Calculations on the reaction NH3(g) → NH2* + H* (dissociative adsorption) at the two atoms of one dimer (bare Ge and bare Ge) on otherwise Cl-saturated Ge(001)(2×1) (2.56 nm² cell) with HSE06-D3(BJ)//r2SCAN+rVV10 with a ωB97M-V cluster correction (remark: not checked against measurements) yield an adsorption energy of the reactant before it reacts (negative values mean binding) of -1.89 eV and an E(product) − E(separated reactants) of -1.30 eV.
With HSE06, we obtain for F on O's site next to Hf on Al's site in alpha-Al2O3 (R-3c) (charge -1, spin 1/2, about C1 symmetry, nucleus: O with 4 Al at 1.86 to 1.98 Å, 3.28 Å from the atom with the most spin) a spin-up minus spin-down p occupation in the atom's PAW sphere of 0.005 electrons.
With harmonic transition-state theory on optB88-vdW//rev-vdW-DF2, we obtain for Rh–CH3C(O)CHC(CH2)O bond cleavage in Rh(CH3C(O)CHC(CH2)O)(CO)2*, yielding Rh(CO)2* and CH3C(O)CHC(CH2)O*, on Rh(111) (remark: the same calculation in rev-vdW-DF2 missed its lab check on barriers; a ligand is bound by another atom than usual; DFT didn't follow the whole path) a log₁₀(k_−1/s⁻¹), reverse step, per site with θ = 1 for each reacting adsorbate, T = 300 °C of 9.1.
Calculations on a free-standing wurtzite (P6_3mc) ZnO(0001) slab with 7 cation layers (2×2 cell, with 2 × (OH⁻ added on the positive face and H⁺ added on the negative face), doped with 1 Ga for Zn and 1 N for O per 36 Å² cell, dopants in the middle layers) with r2SCAN+rVV10 (remark: not checked against measurements) yield an average bond-vector distortion on doping, cation layer 1 counted from the P⁺ face of 0.01 angstrom, an average bond-vector distortion on doping, cation layer 2 counted from the P⁺ face of 0.01 angstrom, an average bond-vector distortion on doping, cation layer 3 counted from the P⁺ face of 0.04 angstrom, an average bond-vector distortion on doping, cation layer 4 counted from the P⁺ face of 0.09 angstrom, an average bond-vector distortion on doping, cation layer 5 counted from the P⁺ face of 0.05 angstrom and an average bond-vector distortion on doping, cation layer 6 counted from the P⁺ face of 0.01 angstrom.
With optB88-vdW//rev-vdW-DF2, we obtain for the reaction Al(iPr-amd)(C2H5)2* → Al(C2H5)2* + iPr-amd* on Al/Cu-terminated η2-CuAl(001) (axes b < c < a) (iPr-amd: N,N'-diisopropylacetamidinate) (remark: the same calculation in rev-vdW-DF2 missed its lab check) an E_a from the adsorbed reactant of 0.15 eV and a transition-state energy referenced to the vapour-phase reactant of -1.36 eV.
With r2SCAN ΔSCF on r2SCAN+rVV10 geometries, we obtain for a surface Zr atom (bonded to 6 O, and to I of the adsorbate; 1.6 Å below the adsorbate-free surface's top heavy atom) beside intact adsorbed EtI on ZrO2(-111) (monoclinic, hydroxylated, bridging OH at 4.5 nm⁻²) (coverage 0.75 per nm²) (remark: its lab check passed, but had no case like this; less sure for a transition metal in a compound) a Zr 3d5/2 binding energy shift relative to the substrate peak of -0.26 eV, an initial-state term of ΔE_B(Zr 3d5/2) relative to the substrate line of -0.31 eV and a Zr 3d5/2 XPS shift due to final-state effects, measured from the substrate's own peak of 0.05 eV.
Calculations on a nearest-neighbor Ta_{Hf}–Sr_{Hf} pair in ordered Hf0.5Zr0.5O2 (Pc) (polar orthorhombic phase, Hf and Zr in alternate (001) planes, charge -2, spin 1/2, about C1 symmetry, nucleus: O with 1 Ta at 2.13 Å, 2 Zr at 2.17 to 2.20 Å and 1 Hf at 2.24 Å, 2.13 Å from the atom with the most spin) with PBEsol on HSE06 geometries yield a ¹⁷O isotropic hyperfine coupling constant of 1.23 MHz, a uniaxial hyperfine constant b of the oxygen-17 nucleus (A∥ = a + 2b) of -3.55 MHz, a nuclear quadrupole coupling constant of ¹⁷O of 0.93 MHz and an integrated spin magnetization in the atom's Voronoi volume of 0.041 electrons.
With r²SCAN, we obtain for an In atom (bonded to 5 O; 3.99 Å from the defect) at interstitial H (charge +1; as a hydroxyl; nearest metals In at 2.4 Å, In at 2.7 Å, In at 2.7 Å, In at 2.8 Å and In at 2.8 Å) in amorphous form of In2O3 (remark: not checked against measurements; a learned potential made the glass; without the cell's charged background, about 0.2 eV higher per unit of positive charge; with the core hole its sign may differ) an initial-state chemical shift of the In 1s binding energy from its mean in the defect-free film of 0.34 eV and an initial-state In 1s core-level binding energy shift relative to the same atom in the defect-free structure of 0.01 eV.
With DD-PBE0 on HSE06 geometries, we obtain for Li on Ga's site next to Sn on Ga's site in wurtzite GaN (P63mc) (charge 0, spin 1/2, about C1 symmetry, nucleus: Ga with 4 N at 1.94 to 1.95 Å, 3.51 Å from the atom with the most spin) a ⁶⁹Ga quadrupolar coupling constant C_Q of 1.19 MHz and an integrated spin magnetization in the atom's Voronoi volume of -0.002 electrons.
With r2SCAN+rVV10, we obtain for a lone H ad-atom on Al(110) (remark: not checked against measurements) an energy of adsorption from the free atom (negative for stable adsorption) of -2.465 eV.
Calculations on a C atom (in C8H12Pt; bonded to 3 C) of reacted Pt(MeCp)Me3 (split into C9H15Pt (on N and Si) and H (on N)) on clean β-Si3N4(0001) slab (coverage 0.67 per nm²) with r2SCAN+rVV10 (remark: the surface is metastable, as it has a lower form; other products may be lower) yield a minimum bond distance r_min(C–C) of 1.35 angstrom, a longest C-C bond distance of 1.51 angstrom and a perpendicular height above the outermost heavy atom of the adsorbate-free substrate of 1.9 angstrom.
Calculations on Ir(hfac)(CO)2 adsorbed on Ir(211) precovered with 5.5 CH3 per nm² (1.82 nm² cell, hfac: hexafluoroacetylacetonate) with rev-vdW-DF2 yield a q_Bader(ads) of -0.81 e, an adsorption-induced work function change of 0.59 eV and a highest harmonic vibrational frequency of the adsorbate of 3116 cm⁻¹.